Simulation summary

Ge<sub>4</sub>Bi<sub>3</sub>SbTe<sub>10</sub> (Pm, #6) by r²SCAN0 (remark: doubtful) => calculated E<sub>g</sub>^dir 1.595 eV
MoSeS (P-3m1, #164), -1.5% uniaxial deformation along [11-20] by rev-vdW-DF2 => calculated E<sub>g</sub>^dir 0.863 eV
Cs2NaBiF6 (P4/mmm, tetragonal) by HSE06@PBE => calculated E<sub>g</sub>^dir 4.442 eV
wurtzite SiGe (P6<sub>3</sub>mc, #186) by B3PW91 => calculated E<sub>g</sub>^dir 1.420 eV
CuAlF<sub>4</sub> (Cmmm, #65) by PBE+D3(BJ) => calculated E<sub>g</sub>^dir 0.603 eV
stannite-type Cu<sub>2</sub>ZnSnS<sub>4</sub>, +1.6% strain along [001], no Poisson relaxation by LAK => calculated E<sub>g</sub>^dir 0.579 eV
Hf<sub>2</sub>PtNiGe<sub>2</sub> (P-4m2, #115), under biaxial strain of +2% in the (001) plane, other dimensions fixed by GW (G0W0 from PBE) => calculated E<sub>g</sub>^dir 1.065 eV
Mg<sub>3</sub>Cd<sub>2</sub>O<sub>5</sub> (I4/mmm, #139), (100) in-plane biaxial strain of -1.2% by DFT-PBEsol => calculated E<sub>g</sub>^dir 2.104 eV